Rh2B (Pnma) by r2SCAN => resistivity at 300 K (a) 57 μΩ cm, resistivity at 300 K (b) 57 μΩ cm, resistivity at 300 K (c) 80 μΩ cm
MgC₂S₂O₆F₆ (R3̄), valence-band holes by HSE06 + SOC (remark: The holes are so heavy that they may hop rather than move in bands, which the calculation assumes) => highest power factor over relaxation time (300 K) 13 ×10¹⁰ W/(m K² s), highest power factor over relaxation time (600 K) 14 ×10¹⁰ W/(m K² s), highest power factor over relaxation time (900 K) 13 ×10¹⁰ W/(m K² s)
Fe₆OF₁₁ (Cm) by r2SCAN+U and HSE06 => elastic constant (C44) 26.8 GPa, elastic constant (C55) 53.1 GPa, elastic constant (C66) 27.8 GPa, elastic constant (C15) -8.3 GPa, elastic constant (C25) 32.8 GPa, elastic constant (C35) -9.1 GPa
Cu₂RhF₆ (Pnnm) by r2SCAN => mean on site force constant (Cu) 132 N/m, mean on site force constant (Rh) 532 N/m, mean on site force constant (F) 115 N/m